At the HSE06-D3(BJ)//r²SCAN+rVV10 level, the etch step *AlBr + HBr(g) → *AlBr-Br + H (on 1 N), where Br is shared with Al (HBr splitting its H-Br bond; once the site has reacted with 1 HBr) on bare AlN(10-10) (0.93 nm² cell) shows a calculated band gap of the thin slab before the reaction step, including surface states of 3.73 eV, a highest occupied level of the slab relative to the vacuum level before reaction of -6.75 eV and a slab conduction band minimum (CBM) including surface states, relative to vacuum, before reaction of -3.02 eV.

According to HSE06-D3(BJ)//r²SCAN+rVV10, the etch step (*Ge)GeF3 → *GeF + GeF2(g) (GeF2 leaving; once the site has reacted with 2 HF) on H/Ge(110) at a coverage of one H on every top-layer Ge atom (1.36 nm² slab model) (remark: its k-points omit Γ, so the gap may be too wide) has a calculated band gap of the thin slab before the reaction step, including surface states of 2.14 eV, a highest occupied level of the slab relative to the vacuum level before reaction of -5.64 eV, a slab conduction band minimum (CBM) including surface states, relative to vacuum, before reaction of -3.50 eV and a calculated HOMO–LUMO gap of the thin slab at the transition state, including surface states of 1.52 eV.

At the HSE06-D3(BJ)//r²SCAN+rVV10 level, the reaction H2 → H* + H* (dissociative adsorption) on bare wurtzite ZnO(10-10) (lateral cell size 1.34 nm²) shows a calculated thin-slab band gap including surface states before the reaction of 2.51 eV, a highest occupied level of the slab relative to the vacuum level before the reaction of -6.72 eV, a lowest unoccupied orbital energy of the unreacted slab on the vacuum scale of -4.21 eV and a calculated HOMO–LUMO gap of the thin slab at the TS (including surface states) of 2.55 eV.

According to HSE06-D3(BJ)//r²SCAN+rVV10, the reaction O-H* + BCl3 + NH3 → O-BCl2* + NH3·HCl (first ligand exchange) on low-cristobalite SiO2(101) carrying 4.9 single (Q³) SiOH groups per 100 Å² (lateral cell size 1.63 nm²) has a calculated thin-slab band gap including surface states before the reaction of 7.75 eV, a highest occupied level of the slab relative to the vacuum level before the reaction of -9.19 eV and a lowest unoccupied orbital energy of the unreacted slab on the vacuum scale of -1.44 eV.

According to HSE06-D3(BJ)//r²SCAN+rVV10, the etch step ClF3(g) → ClF (near the surface, with no covalent bond to it) + F (on 1 Ge) + F (on 1 Si) (ClF3 breaking its Cl-F bond) on bare Si0.5Ge0.5(100) surface, buckled-dimer p(2×2) phase (1.22 nm² slab model) (remark: its k-points omit Γ, so the gap may be too wide; one random arrangement of the alloy) has a calculated band gap of the thin slab before the reaction step, including surface states of 0.92 eV, a highest occupied level of the slab relative to the vacuum level before reaction of -5.43 eV and a slab conduction band minimum (CBM) including surface states, relative to vacuum, before reaction of -4.51 eV.

According to HSE06-D3(BJ)//r²SCAN+rVV10, the etch step (*Si)2(*SiCl)SiCl → the surface without it + SiCl2(g) (SiCl2 leaving, with its neighbour's Cl; doped with P; P in place of a subsurface Si, two bonds from the site) on Si(100)-(2×1), with one Cl on each dimer atom (1.18 nm² cell) (remark: a state is metallic, and so sensitive to the k-mesh; its electronic state is in doubt; its k-points omit Γ, so the gap may be too wide) has a calculated band gap of the thin slab before the reaction step, including surface states of 0.00 eV.

According to HSE06-D3(BJ)//r²SCAN+rVV10, the reaction O-H* + O-Sn(OH)3* → (O)2Sn(OH)2* + H2O (condensation; following O-H* + SnCl4 → O-SnCl3* + HCl and then O-SnCl3* + H2O → O-SnCl2(OH)* + HCl and then O-SnCl2(OH)* + H2O → O-SnCl(OH)2* + HCl and then O-SnCl(OH)2* + H2O → O-Sn(OH)3* + HCl; the grafted Sn is bonded to one O and two OH of the surface) on hydroxylated α-Al2O3(0001) surface bearing 15.3 bridging OH per nm² (lateral cell size 1.37 nm²) has a calculated thin-slab band gap including surface states before the reaction of 5.62 eV, a highest occupied level of the slab relative to the vacuum level before the reaction of -6.71 eV, a lowest unoccupied orbital energy of the unreacted slab on the vacuum scale of -1.09 eV, a calculated HOMO–LUMO gap of the thin slab at the TS (including surface states) of 5.57 eV, a calculated band gap of the thin slab after the reaction step (surface states included, any gas-phase product removed) of 5.32 eV and a post-reaction HOMO level of the slab relative to E_vac (any gaseous by-product removed) of -6.84 eV.

At the HSE06-D3(BJ)//r²SCAN+rVV10 level, the reaction O-AlMe2* + H2O → O-AlMe(OH)* + CH4 (co-reactant's ligand exchange; following O-H* + AlMe3 → O-AlMe2* + CH4; the grafted Al is bonded to one O and one OH of the surface) on hydroxylated m-HfO2(-111) surface with 2.3 nm⁻² terminal and 2.3 nm⁻² bridging OH (lateral cell size 1.31 nm²) shows a calculated thin-slab band gap including surface states before the reaction of 5.36 eV, a highest occupied level of the slab relative to the vacuum level before the reaction of -7.18 eV, a lowest unoccupied orbital energy of the unreacted slab on the vacuum scale of -1.82 eV, a calculated HOMO–LUMO gap of the thin slab at the TS (including surface states) of 5.78 eV, a calculated band gap of the thin slab after the reaction step (surface states included, any gas-phase product removed) of 5.92 eV and a post-reaction HOMO level of the slab relative to E_vac (any gaseous by-product removed) of -7.57 eV.

At the HSE06-D3(BJ)//r²SCAN+rVV10 level, the reaction As(CH3)3(g) → As(CH3)2* + CH3* (dissociative adsorption; As(CH3)2 goes to the P atom and CH3 to the Ga atom) at two bonded surface atoms (bare Ga and bare P) on bare GaP(110) (lateral cell size 1.25 nm²) (remark: its k-points omit Γ, so the gap may be too wide) shows a calculated thin-slab band gap including surface states before the reaction of 2.34 eV, a highest occupied level of the slab relative to the vacuum level before the reaction of -6.03 eV, a lowest unoccupied orbital energy of the unreacted slab on the vacuum scale of -3.69 eV, a calculated HOMO–LUMO gap of the thin slab at the TS (including surface states) of 1.41 eV and a calculated thin-slab E_g including surface states in the adsorbed-product state of 2.35 eV.

According to HSE06-D3(BJ)//r²SCAN+rVV10, a neutral S atom on Si's site in H-saturated Si(001)-(2×1) with in-plane strain ε_xx = ε_yy = −3.0% (lateral cell size 2.22 nm²) (remark: a carrier lies partly on the slab's underside; includes a rearrangement of the surface; its k-points omit Γ, so the gap may be too wide) has a calculated gap of the thin slab with its surface states (with S in the third atomic layer (under a dimer row)) of 1.04 eV, a highest occupied level of the slab (with S in the third atomic layer (under a dimer row), relative to vacuum) of -4.81 eV and a lowest unoccupied level of the slab (with S in the third atomic layer (under a dimer row), relative to vacuum) of -3.78 eV.

At the HSE06-D3(BJ)//r²SCAN+rVV10 level, the etch step (*N)SiF3 + HF(g) → *NH + SiF4(g) (HF breaking the last Si-N back bond, with a neighbouring group of the surface as the proton's relay; once the site has reacted with 2 HF) on β-Si3N4(0001) surface with 6.0 OH groups and 6.0 NH groups per nm² (1.50 nm² slab model) (remark: one edge is a state of the slab's back; the surface is metastable, as it has a lower form) shows a calculated band gap of the thin slab before the reaction step, including surface states of 5.02 eV, a highest occupied level of the slab relative to the vacuum level before reaction of -7.11 eV, a slab conduction band minimum (CBM) including surface states, relative to vacuum, before reaction of -2.10 eV, a calculated band gap E_g of the thin slab after reaction (surface states included, any gas-phase product removed) of 5.05 eV, an E_HOMO of the reacted slab (E_vac = 0, any gas product removed) of -6.52 eV and an E_LUMO − E_vac of the slab (after the step, any gaseous product desorbed) of -1.47 eV.

According to HSE06-D3(BJ)//r²SCAN+rVV10, the reaction AlMe2(OiPr) → AlMe(OiPr)* + Me* (dissociative adsorption) on bare a-InGaZnO4 (lateral cell size 1.16 nm²) (remark: one patch of a glass that a learned potential made) has a calculated thin-slab band gap including surface states before the reaction of 2.99 eV, a highest occupied level of the slab relative to the vacuum level before the reaction of -8.03 eV, a lowest unoccupied orbital energy of the unreacted slab on the vacuum scale of -5.04 eV, a calculated HOMO–LUMO gap of the thin slab at the TS (including surface states) of 2.68 eV and a calculated thin-slab E_g including surface states in the adsorbed-product state of 2.96 eV.